Task: estimate the rev-vdW-DF2 result for an ordered monolayer of the amine C6H7N (R-NH2 → RNH2*, R = phenyl) on pristine Al(111) (molecular coverage 4.84 nm⁻², 2 per periodic cell) (remark: not every molecule is bonded to the surface).
Answer: mean number of bonds to the surface 0.5 per molecule and bond length from the molecule's N to the surface's Al 2.13 Å

Task: estimate the r²SCAN on HSE06 geometries result for a Ru dopant on a Sn site in rutile O₂Sn (charge +1, spin 3/2, about D2h symmetry, nucleus: O with 1 Ru at 1.98 Å and 2 Sn at 2.11 Å, 1.98 Å from the atom with the most spin, mean of 2 alike) (remark: in a test radical the isotropic part was over 25% off the all-electron value).
Answer: isotropic ¹⁷O hyperfine coupling a -4.13 MHz and axial ¹⁷O hyperfine coupling b (A∥ = a + 2b) -4.14 MHz

Task: estimate the LAK on r²SCAN geometries result for a Zn atom (bonded to 4 O; 3.64 Å from the defect) at an O vacancy holding one H (charge +1; as H on metal; the missing O was bonded to 2 Ga and 1 Zn; nearest metals Ga at 1.8 Å, Zn at 2.2 Å, Ga at 2.9 Å, Zn at 3.1 Å and Zn at 3.2 Å) in amorphous In-Ga-Zn-O (In:Ga:Zn = 1:1:2) (remark: such values missed their lab check; a learned potential made the glass; includes a lasting rearrangement of the glass; the sign means little, as η is near 1).
Answer: quadrupole coupling C_Q of ⁶⁷Zn 9.2 MHz

Task: estimate the HSE06 ΔSCF on r²SCAN+rVV10 geometries result for a Si atom (bonded to 4 F, and to O of the surface) of intact adsorbed SiF4 on hydroxylated anatase TiO2(001), with 4.7 terminal OH per nm² (coverage 0.78 per nm²) (remark: not checked against measurements; the real surface's full reconstruction is left out).
Answer: core-level Si 2p3/2 binding-energy shift (relative to Si bonded to 4 F in gaseous SiF4) -2.46 eV

Task: estimate the rev-vdW-DF2 result for the reaction COH* → OH* + C* on Si/Ti-terminated Ti5Si3(0001) (remark: not checked against measurements; the program warned about an electronic state; an adsorbed atom has sunk below the surface).
Answer: reaction energy (each species adsorbed separately) -4.66 eV

Task: estimate the LC-ωPBE-D3(BJ)/SMD//B3LYP-D4 result for Si(NH₂)₃-N(SiH₃)₂ + H₂O₂ (O-O intact) in aqueous solution, Si-N bond cleavage (silicon nitride cluster model) (associative alternative to the lowest reaction path identified, at 1 M etchant with 3 more explicit waters) (remark: this method missed its lab check; ωB97M-V's Si-N barriers are far below those from measured etch rates).
Answer: Gibbs energy barrier at 25 °C (largest rise from the reactants or any minimum reached first) 86.0 kJ/mol

Q: What does DFT-r2SCAN give for a Ga atom (bonded to 4 O; 3.45 Å from the defect) at interstitial H (charge -1; as a hydroxyl; nearest metals Zn at 2.3 Å, Zn at 2.5 Å, Zn at 2.8 Å, Zn at 3.0 Å and Zn at 3.4 Å) in non-crystalline Ga-Zn oxide of metal composition Ga:Zn = 1:5 (remark: such values missed their lab check; a learned potential made the glass; metals trap two of the electrons, and in HSE06 such forms are almost never as stable as charge +1; includes a lasting rearrangement of the glass; the sign means little, as η is near 1)?
A: The quadrupole coupling C_Q of ⁷¹Ga is -11.3 MHz and the field-gradient asymmetry η is 0.94.

Q: What does r²SCAN on HSE06 geometries give for the Si–vacancy pair in cubic diamond (C) (charge +1, spin 1/2, about C2h symmetry, nucleus: C with 3 C at 1.52 to 1.54 Å and 1 Si at 1.98 Å, with the most spin, mean of 2 alike)?
A: The net spin on the atom (in its Voronoi cell) is 0.174 electrons.

Q: What does DFT-r2SCAN give for tetragonal P42/nmc HfO₂ with Sc and P substituting 6.25% and 6.25% of the cations, respectively (stress-free, Hf₂₈Sc₂P₂O₆₄ SQS supercell, one configuration) (remark: not checked against measurements; the tetragonal cell is distorted, and is tetragonal only on average)?
A: The shortest edge of the pseudocubic cell is 5.056 Å, the middle edge of the pseudocubic cell is 5.080 Å and the longest edge of the pseudocubic cell is 5.183 Å.

Q: What does DFT-r2SCAN give for Ge_Hf substitutional defect in amorphous Hf₄₁Si₁₁N₄₈ (avg. over sites) (remark: not checked against measurements; a learned potential made the glass; some hops differ from the host atom's; sites were chosen for an easy hop of the host's atom)?
A: The binding energy to a neighbouring Hf vacancy (positive if they attract) is -0.38 eV and the activation energy of the vacancy hop relative to Hf's own (barrier difference less binding) is -0.97 eV.

Q: What does DFT-r2SCAN give for an O atom (bonded to 2 In and 1 Ga; to 3 In and 1 Ga without the defect; 3.23 Å from the defect) at interstitial H (charge -1; as a hydroxyl; nearest metals In at 2.4 Å, In at 2.7 Å, In at 2.7 Å, In at 3.0 Å and Ga at 3.2 Å) in amorphous In-Ga-Zn oxide (In:Ga:Zn = 3:1:1) (remark: not checked against measurements; a learned potential made the glass; the structure isn't a minimum in HSE06; it may ionize in a larger cell; metals trap two of the electrons, and in HSE06 such forms are almost never as stable as charge +1; without the cell's charged background, about 0.2 eV higher per unit of positive charge; with the core hole its sign may differ)?
A: The initial-state O 1s binding-energy shift (relative to its element's mean in the defect-free film) is -0.11 eV and the initial-state O 1s binding-energy shift (relative to the same atom without the defect) is -0.32 eV.

Q: What does r²SCAN on HSE06 geometries give for a Ti interstitial in diamond-cubic Ge (space group Fd-3m) (at the measured lattice, charge +2, spin 1, about C3v symmetry, nucleus: Ge with 4 Ge at 2.44 to 2.45 Å, 6.18 Å from the atom with the most spin, mean of 3 alike) (remark: a mean over unlike nuclei or directions)?
A: The net spin on the atom (in its Voronoi cell) is 0.002 electrons.

Q: What does PBE0-D3(BJ)/SMD//B3LYP-D4 give for the wet-etch step in which H₃PO₄ in water breaks the Si-O bond of the SiO₂ cluster model SiF₃-OSiH₃ (plus 2 explicit H2O, etchant conc. 1 M, proceeding associatively) (remark: this method missed its lab check)?
A: The Gibbs energy barrier at 25 °C (largest rise from the reactants or any minimum reached first) is 53.8 kJ/mol and the log10 of the Eyring rate per bond in s⁻¹ (25 °C, 1 mol/L of etchant) is 3.4.

Q: What does r²SCAN on HSE06 geometries give for a Cd dopant on a Si site in β-N₄Si₃ (charge 0, spin 1, about Cs symmetry, nucleus: Si with 4 N at 1.72 to 1.73 Å, 1.73 Å from the atom with the most spin)?
A: The net spin on the atom (in its Voronoi cell) is -0.003 electrons.

Task: estimate the HSE06 on r²SCAN geometries result for a Ga atom (bonded to 4 O; 3.56 Å from the defect) at an O vacancy (charge +2; the missing O was bonded to 2 Ga and 1 Zn; nearest metals Ga at 1.6 Å, Ga at 2.4 Å, Zn at 2.8 Å, Ga at 3.4 Å and Ga at 3.6 Å) in non-crystalline Ga-Zn oxide of metal composition Ga:Zn = 5:1 (remark: such values missed their lab check; a learned potential made the glass).
Answer: quadrupole coupling C_Q of ⁷¹Ga 20.2 MHz

Task: estimate the DFT-PBEsol result for the band of the wag of CH2 bonded to C and N (mixed with the umbrella of CH3 bonded to C; the lower in wavenumber of 2 such; one mode per cell) at the reacting site after the step O-H* + SiMe3(NEt2) → O-SiMe2(NEt2)* + CH4 on OH-terminated α-cristobalite SiO₂(101) with 4.9 single Si-OH groups per nm² (A_cell = 1.6 nm²) (remark: not checked against measurements; the product may have lower forms; rough, from few k-points).
Answer: infrared intensity (per cell, summed over both in-plane directions) 9.1 km/mol

Task: estimate the r²SCAN with a full core hole result for an O atom (neighbours Ga at 1.83 Å (which has 4 O), Ga at 1.87 Å (5 O), In at 2.06 Å (6 O)) in amorphous In-Ga-Zn-O (In:Ga:Zn = 2:3:1) (sample 3, generated by quenching, no defect introduced, smeared by 1 eV, energy axis anchored to the peak position measured for ZnO) (remark: such values missed their lab check; a learned potential made the glass).
Answer: onset of the O K-edge absorption (where the cross-section reaches 0.25 Mb) 532.57 eV, centroid of the O K-edge absorption (over 528 to 548 eV) 538.98 eV, peak energy of the O K-edge absorption (1st of 4 peaks) 534.5 eV, peak energy of the O K-edge absorption (2nd of 4 peaks) 538.1 eV, peak energy of the O K-edge absorption (3rd of 4 peaks) 540.8 eV and peak energy of the O K-edge absorption (4th of 4 peaks) 546.0 eV

Task: estimate the DFT-HSE06 result for V_Al near the interface of coherently strained Al₀.₅Ga₀.₅N on GaN(0001) (1.6 Å into the Al0.5Ga0.5N from interface 1, the Ga face, (0001), of GaN against Al0.5Ga0.5N, at a site bonded to 4 N, Fermi level at the VBM of GaN, against fcc Al) (remark: one site in one model; the defect moves or rebonds away from this site; a hybrid's energy for a metal is a doubtful reference; not checked against measurements).
Answer: formation energy (charge +4) 7.06 eV and formation energy (charge +3) 7.04 eV

Q: What does PBE0-D3(BJ) on r²SCAN+rVV10 geometries give for the reaction Si-O + H2S → Si-SH + H-O of one molecule with one Si-O bond in organosilicate glass (SiCOH) with one methyl group to three Si (modelled as Si30C10O55H30) (at the bond with the lowest transition state found) (remark: barely checked against measurements; the glass is a bond-switching model; probably about 0.2 eV too low, to judge by coupled cluster on molecules)?
A: The activation barrier (from the molecule's lowest state beside the bond) is 1.60 eV.

Task: estimate the harmonic transition-state theory on rev-vdW-DF2 result for Al(CH₃)₂Cl* + RuF₅* → Al(CH₃)₂ClF* + RuF₄* on RuAl(110) (Al/Ru termination) (remark: this method missed its lab check on barriers; an adsorbate has partly split; the path may rise further; only an estimate, as no saddle converged; further bonds break past the saddle).
Answer: log10 of the backward rate constant in s⁻¹ (300 °C, per site at unit coverages) -0.7

Task: estimate the BEEF-vdW on rev-vdW-DF2 geometries result for an ordered monolayer of the thiol C7H8S (R-SH → RS* + ½ H2, R = benzyl) on pristine Mo(110) (molecular coverage 4.77 nm⁻², 2 per periodic cell) (remark: not checked against measurements).
Answer: reaction energy per molecule (from the uncoated surface and the gas, negative if favourable) -2.20 eV and work function of the uncoated surface 4.79 eV

Q: What does ωB97M-V//ωB97X-D3(BJ) give for gaseous Ru(SiH2Cl)Cl3?
A: The ground-state spin multiplicity is 3.

Task: estimate the r²SCAN on r²SCAN+rVV10 geometries result for a C atom (in C12H30MoN4; bonded to 3 H and N; one of 4 alike) of reacted Mo(NtBu)2(NMe2)2 (split into C10H24MoN3 (on W) and C2H6N (on W)) on pristine W(110) (adsorbed at a surface density of 0.67 × 10¹⁴ per cm²) (remark: other products may be lower).
Answer: Bader charge of C (ground state) 0.31 e, Bader charge of C (with the core hole, counting its charge) -0.80 e, adsorbate's gain of Bader electrons with the core hole (which overstates the charge transfer) 0.56 and range of the initial-state C 1s shifts over the like atoms (highest less lowest) 0.27 eV

Task: estimate the DFT-HSE06 result for a N interstitial in baddeleyite (O₂Zr) (spin-polarized, total moment 1 μB at charge state +4 and 0 μB at charge state +3, not the lowest-energy structure but a metastable one at charge state +4) (remark: one charge is never the lowest (negative U); from an extrapolated curve; such values missed their lab check).
Answer: relaxation energy (charge +4, from the geometry of charge +3) 1.03 eV and Huang Rhys factor (charge +4, from the geometry of charge +3) 27

Task: estimate the HSE06 on r²SCAN geometries result for an O atom (bonded to 2 In and 2 Zn; to 2 In and 1 Zn without the defect; 2.98 Å from the defect) at an O vacancy with one H 3.7 Å away (charge -1; as H on metal; the missing O was bonded to 1 In, 1 Ga and 2 Zn; the metals nearest to the vacant site are Ga at 1.2 Å, Ga at 1.7 Å, Ga at 2.8 Å, Zn at 3.0 Å and In at 3.3 Å) in a-InGaZnO₄ obtained at a quenching rate of 3 K ps⁻¹ (remark: such values missed their lab check; a learned potential made the glass; it may ionize in a larger cell; metals trap two of the electrons, and in HSE06 such forms are almost never as stable as charge +1).
Answer: quadrupole coupling C_Q of ¹⁷O 2.88 MHz

Task: estimate the HISS result for interstitial O close to the a-Al₂O₃/(-201)-oriented β-Ga₂O₃ interface (4.2 Å into the β-Ga2O3 from interface 1, bonded to 2 O at charge +2, bonded to 3 Ga at charge -2, Fermi level at the VBM of β-Ga2O3, against O2 molecules) (remark: one site in one model; its depth differs with its charge; not checked against measurements).
Answer: formation energy (charge +1) 0.22 eV

Q: What does r²SCAN ΔSCF on HSE06 geometries give for an O atom (bonded to 1 H at 0.96 Å and 2 Hf at 2.15 to 2.25 Å; bonded to the added H; 1.0 Å into the amorphous HfO2 from the interface) at an O vacancy with added NH (charge +6; 0.7 Å into the amorphous In3GaZn2O8 from the interface) in a stack of bilayer of a-HfO₂ on top of a-In₃GaZn₂O₈ (remark: atoms' shifts narrowly missed their lab check; one small model of the interface; includes a wider rearrangement of the stack; atoms move off their sites; the passivant doesn't stay bonded at the defect; a lower structure may be missing)?
A: The core-level O 1s binding-energy shift (relative to the mean line inside the amorphous HfO2 without the defect) is 2.26 eV.

Q: What does B3LYP-D4/C-PCM give for the first transition state in the aqueous cleavage of the Si-O bond of Si(C(CH3)3)(OH)2-OSiH3 (a cluster model of a low-k film or a silane's monolayer) by HF (3 further explicit waters, etchant at 1 mol/L, associative path; at this point: Si-F forms and H transfer)?
A: The Si-O distance (bond to the leaving group) is 1.697 Å, the magnitude of the imaginary frequency is 162 cm-1, the Si-F distance (forming bond) is 2.160 Å and the angle between the forming bond and the bond to the leaving group is 169 degrees.

Task: estimate the ωB97X-D3(BJ) result for the reactant complex of the gas-phase oxidative addition CuCp + CH3CH2I → Cu(C2H5)CpI (in the singlet electronic state).
Answer: C-I distance (bond that the reaction breaks) 2.14 Å, C-I Mayer bond order (bond that the reaction breaks) 1.00, Cu-C distance (bond that the reaction forms) 3.45 Å, Cu-C Mayer bond order (bond that the reaction forms) 0.00, Cu-I distance (bond that the reaction forms) 2.44 Å and Cu-I Mayer bond order (bond that the reaction forms) 0.63

Q: What does ωB97M-V//r²SCAN+rVV10 give for EtOH adsorbed on AlN(0001), with three F for every four top Al atoms (coverage 1.00 × 10¹⁴ cm⁻², molecular state) (remark: not checked against measurements; the slab has an unscreened polarization field; a bond of the surface opens)?
A: The adsorption energy (negative if bound) is -2.52 eV.

Task: estimate the DFT-PBEsol result for Ag at the Ru(0001)/TiN(111) coincidence interface with N-terminated TiN (interfacial solute density of one atom per 1.01 nm², 16:13 surface cells in coincidence at 13.9°, TiN side strained by 0.3% and 0.3%) (remark: not checked against measurements; an idealized interface, with no sites tried inside the TiN).
Answer: segregation energy from a substitutional site in bulk Ru (negative if bound) (most stable site) -0.73 eV

Q: What does DFT-HSE06 give for a Se dopant on an O site in HfO₄Zr (space group Cmmm) (site 4j, neighbors 2 × Hf + 1 × Zr, mean distance 2.10 Å) (remark: a further charge may be stable)?
A: The highest stable charge is 6 e and the lowest stable charge is 0.00 e.